First-principles data

r2SCAN predicts that polar o-Hf$_{0.25}$Zr$_{0.75}$O$_2$ with 6.25% of the cations replaced by Mg and 3.12% of the O sites left vacant as compensation (stress-free, one quasi-random Zr23Hf7Mg2O62 cell, uniform polarization reversal through the tetragonal structure) (remark: the same calculation in r2SCAN+rVV10 missed its lab check; real films switch at far lower fields) has an E$_c$ (intrinsic, max. path slope, forward) of 10.0 MV/cm and an intrinsic switching field from the maximum slope of the energy path, backward of 7.2 MV/cm. r2SCAN predicts that Zr-substituted wurtzite Al$_{0.75}$Sc$_{0.25}$N (cation-site fraction 6.25%) with compensating cation vacancies (cation-site fraction 2.08%) ((0001) film at -1% biaxial strain, one quasi-random Al32Sc12Zr3N48 cell, uniform polarization reversal through the layered hexagonal structure) (remark: the same calculation in r2SCAN+rVV10 missed its lab check; real films switch at far lower fields) has an E$_c$ (intrinsic, max. path slope, forward) of 24.6 MV/cm and an intrinsic switching field from the maximum slope of the energy path, backward of 24.3 MV/cm. LDA predicts that polar o-HfO$_2$ with 6.25% of the cations replaced by Lu and 1.56% of the O sites left vacant as compensation ((001) film at -2% biaxial strain, one quasi-random Hf30Lu2O63 cell, uniform polarization reversal with the polar and spacer layers swapping roles) (remark: the same calculation in r2SCAN+rVV10 missed its lab check; real films switch at far lower fields) has an E$_c$ (intrinsic, max. path slope, forward) of 13.7 MV/cm and an intrinsic switching field from the maximum slope of the energy path, backward of 12.1 MV/cm. r2SCAN+rVV10 gives polar o-HfO$_2$ with 6.25% of the cations replaced by Gd and 1.56% of the O sites left vacant as compensation ((111) film at -1% biaxial strain, one quasi-random Hf30Gd2O63 cell, uniform polarization reversal through the tetragonal structure) (remark: this method missed its lab check; real films switch at far lower fields) an E$_c$ (intrinsic, max. path slope, forward) of 14.6 MV/cm and an intrinsic switching field from the maximum slope of the energy path, backward of 11.8 MV/cm. PBEsol predicts that polar orthorhombic (Pca21) Hf0.5Zr0.5O2 with C on 3.12% of the anion sites and compensating vacancies on 3.12% of the O sites (stress-free, one quasi-random Hf16Zr16C2O60 cell, uniform polarization reversal with the polar and spacer layers swapping roles) (remark: the same calculation in r2SCAN+rVV10 missed its lab check; real films switch at far lower fields) has an E$_c$ (intrinsic, max. path slope, forward) of 8.5 MV/cm and an intrinsic switching field from the maximum slope of the energy path, backward of 3.7 MV/cm. r2SCAN predicts that polar orthorhombic HfO$_2$ (No. 29) with 3.12% of the anions replaced by N and 1.56% of the O sites vacant to balance charge ((001) film at 0% biaxial strain, Hf32O61N2 cell, uniform polarization reversal with oxygen crossing the cation planes, through Pbcm) (remark: the same calculation in r2SCAN+rVV10 missed its lab check; real films switch at far lower fields) has an E$_c$ (intrinsic, max. path slope, forward) of 20.5 MV/cm and an intrinsic switching field from the maximum slope of the energy path, backward of 19.5 MV/cm. r2SCAN predicts that polar orthorhombic (Pca21) Hf0.5Zr0.5O2 with Ba on 3.12% of the cation sites and compensating vacancies on 1.56% of the O sites ((111) film at +2% biaxial strain, one quasi-random Zr16Hf15BaO63 cell, uniform polarization reversal with oxygen crossing the cation planes, through Pbcm) (remark: the same calculation in r2SCAN+rVV10 missed its lab check; real films switch at far lower fields) has an E$_c$ (intrinsic, max. path slope, forward) of 17.0 MV/cm and an intrinsic switching field from the maximum slope of the energy path, backward of 15.7 MV/cm. LDA gives Pca2₁ Hf$_{0.5}$Zr$_{0.5}$O$_2$ with an uncompensated oxygen-vacancy concentration of 1.56% of the O sublattice ((001) film at 0% biaxial strain, one quasi-random Hf16Zr16O63 cell, uniform polarization reversal through the tetragonal structure) (remark: the same calculation in r2SCAN+rVV10 missed its lab check; real films switch at far lower fields) an E$_c$ (intrinsic, max. path slope, forward) of 14.5 MV/cm and an intrinsic switching field from the maximum slope of the energy path, backward of 14.2 MV/cm. PBEsol gives wurtzite GaN with Sr on 8.33% of the cation sites and Ge on 8.33% of the cation sites (stress-free, one quasi-random Ga40Sr4Ge4N48 cell, uniform polarization reversal through the layered hexagonal structure) (remark: the same calculation in r2SCAN+rVV10 missed its lab check; real films switch at far lower fields) an E$_c$ (intrinsic, max. path slope, forward) of 42.3 MV/cm and an intrinsic switching field from the maximum slope of the energy path, backward of 42.6 MV/cm. r2SCAN+rVV10 gives polar orthorhombic (Pca21) Hf0.5Zr0.5O2 with Lu on 6.25% of the cation sites and compensating vacancies on 1.56% of the O sites ((001) film at +2% biaxial strain, one quasi-random Hf15Zr15Lu2O63 cell, uniform polarization reversal with the polar and spacer layers swapping roles) (remark: this method missed its lab check; the path passes a structure below both polar states; real films switch at far lower fields) an E$_c$ (intrinsic, max. path slope, forward) of 27.9 MV/cm and an intrinsic switching field from the maximum slope of the energy path, backward of 22.8 MV/cm. PBEsol predicts that polar o-Hf$_{0.25}$Zr$_{0.75}$O$_2$ with 12.5% of the cations replaced by Sc and 3.12% of the O sites left vacant as compensation (stress-free, one quasi-random Zr21Hf7Sc4O62 cell, uniform polarization reversal with the polar and spacer layers swapping roles) (remark: the same calculation in r2SCAN+rVV10 missed its lab check; real films switch at far lower fields) has an E$_c$ (intrinsic, max. path slope, forward) of 8.0 MV/cm and an intrinsic switching field from the maximum slope of the energy path, backward of 3.6 MV/cm. LDA predicts that Ca,O-codoped wurtzite Al$_{0.75}$Sc$_{0.25}$N with 4.17% of the cation sites occupied by Ca and 4.17% of the anion sites by O (stress-free, one quasi-random Al34Sc12Ca2N46O2 cell, uniform polarization reversal through the layered hexagonal structure) (remark: the same calculation in r2SCAN+rVV10 missed its lab check; real films switch at far lower fields) has an E$_c$ (intrinsic, max. path slope, forward) of 12.0 MV/cm and an intrinsic switching field from the maximum slope of the energy path, backward of 11.6 MV/cm. LDA gives polar orthorhombic Hf$_{0.5}$Zr$_{0.5}$O$_2$ with Ce substituting for 12.5% of the cations ((111) film at 0% biaxial strain, one quasi-random Hf14Zr14Ce4O64 cell, uniform polarization reversal through the tetragonal structure) (remark: the same calculation in r2SCAN+rVV10 missed its lab check; real films switch at far lower fields) an E$_c$ (intrinsic, max. path slope, forward) of 8.9 MV/cm and an intrinsic switching field from the maximum slope of the energy path, backward of 8.4 MV/cm. r2SCAN+rVV10 gives (Zn, Hf)-codoped w-GaN with Zn on 16.7% and Hf on 16.7% of cation sites ((0001) film at +2% biaxial strain, one quasi-random Ga32Zn8Hf8N48 cell, uniform polarization reversal through the layered hexagonal structure) (remark: this method missed its lab check; real films switch at far lower fields) an E$_c$ (intrinsic, max. path slope, forward) of 24.4 MV/cm and an intrinsic switching field from the maximum slope of the energy path, backward of 24.4 MV/cm. r2SCAN+rVV10 gives polar orthorhombic (Pca21) ZrO2 with Ba on 6.25% of the cation sites and compensating vacancies on 3.12% of the O sites ((001) film at 0% biaxial strain, one quasi-random Zr30Ba2O62 cell, uniform polarization reversal with oxygen crossing the cation planes, through Pbcm) (remark: this method missed its lab check; real films switch at far lower fields) an E$_c$ (intrinsic, max. path slope, forward) of 14.8 MV/cm and an intrinsic switching field from the maximum slope of the energy path, backward of 14.6 MV/cm. PBEsol gives (Ca, Zr)-codoped w-AlN with Ca on 8.33% and Zr on 8.33% of cation sites ((0001) film at +2% biaxial strain, one quasi-random Al40Ca4Zr4N48 cell, uniform polarization reversal through the layered hexagonal structure) (remark: the same calculation in r2SCAN+rVV10 missed its lab check; real films switch at far lower fields) an E$_c$ (intrinsic, max. path slope, forward) of 20.0 MV/cm and an intrinsic switching field from the maximum slope of the energy path, backward of 19.2 MV/cm. r2SCAN+rVV10 predicts that wurtzite ZnO with Ca on 25% of the cation sites ((0001) film at -2% biaxial strain, one quasi-random Zn36Ca12O48 cell, uniform polarization reversal through the layered hexagonal structure) (remark: this method missed its lab check; real films switch at far lower fields) has an E$_c$ (intrinsic, max. path slope, forward) of 45.2 MV/cm and an intrinsic switching field from the maximum slope of the energy path, backward of 44.0 MV/cm. r2SCAN+rVV10 gives Si-substituted wurtzite AlN (cation-site fraction 6.25%) with compensating cation vacancies (cation-site fraction 2.08%) ((0001) film at -1% biaxial strain, one quasi-random Al44Si3N48 cell, uniform polarization reversal through the layered hexagonal structure) (remark: this method missed its lab check; real films switch at far lower fields) an E$_c$ (intrinsic, max. path slope, forward) of 41.0 MV/cm and an intrinsic switching field from the maximum slope of the energy path, backward of 41.1 MV/cm. r2SCAN gives polar orthorhombic (Pca21) Hf0.75Zr0.25O2 with Ga on 6.25% of the cation sites and compensating vacancies on 1.56% of the O sites (stress-free, one quasi-random Hf23Zr7Ga2O63 cell, uniform polarization reversal with oxygen crossing the cation planes, through Pbcm) (remark: the same calculation in r2SCAN+rVV10 missed its lab check; real films switch at far lower fields) an E$_c$ (intrinsic, max. path slope, forward) of 17.4 MV/cm and an intrinsic switching field from the maximum slope of the energy path, backward of 16.3 MV/cm. PBEsol predicts that polar orthorhombic (Pca21) HfO2 with La on 6.25% of the cation sites and compensating vacancies on 1.56% of the O sites ((001) film at -3% biaxial strain, one quasi-random Hf30La2O63 cell, uniform polarization reversal through the tetragonal structure) (remark: the same calculation in r2SCAN+rVV10 missed its lab check; the tetragonal structure is distorted; real films switch at far lower fields) has an E$_c$ (intrinsic, max. path slope, forward) of 20.9 MV/cm and an intrinsic switching field from the maximum slope of the energy path, backward of 13.3 MV/cm. r2SCAN+rVV10 predicts that Pca2₁ ZrO$_2$ ((011) film at -2% biaxial strain, uniform polarization reversal through the tetragonal structure) (remark: this method missed its lab check; real films switch at far lower fields) has an E$_c$ (intrinsic, max. path slope, forward) of 10.3 MV/cm and an intrinsic switching field from the maximum slope of the energy path, backward of 9.9 MV/cm. LDA gives polar o-ZrO$_2$ with 6.25% of the cations replaced by Ga and 1.56% of the O sites left vacant as compensation ((111) film at 0% biaxial strain, one quasi-random Zr30Ga2O63 cell, uniform polarization reversal with the polar and spacer layers swapping roles) (remark: the same calculation in r2SCAN+rVV10 missed its lab check; real films switch at far lower fields) an E$_c$ (intrinsic, max. path slope, forward) of 7.7 MV/cm and an intrinsic switching field from the maximum slope of the energy path, backward of 4.7 MV/cm. PBEsol gives calcium-doped wurtzite Zn$_{0.67}$Mg$_{0.33}$O (16.7% of cation sites) (stress-free, one quasi-random Zn24Mg16Ca8O48 cell, uniform polarization reversal through the layered hexagonal structure) (remark: the same calculation in r2SCAN+rVV10 missed its lab check; probably an upper bound; real films switch at far lower fields) an E$_c$ (intrinsic, max. path slope, forward) of 7.4 MV/cm and an intrinsic switching field from the maximum slope of the energy path, backward of 8.0 MV/cm. PBEsol gives polar o-HfO$_2$ with 12.5% of the cations replaced by Cr and 3.12% of the O sites left vacant as compensation (stress-free, one quasi-random Hf28Cr4O62 cell, uniform polarization reversal with the polar and spacer layers swapping roles) (remark: the same calculation in r2SCAN+rVV10 missed its lab check; another path to the same state is lower; real films switch at far lower fields) an E$_c$ (intrinsic, max. path slope, forward) of 16.4 MV/cm and an intrinsic switching field from the maximum slope of the energy path, backward of 15.1 MV/cm.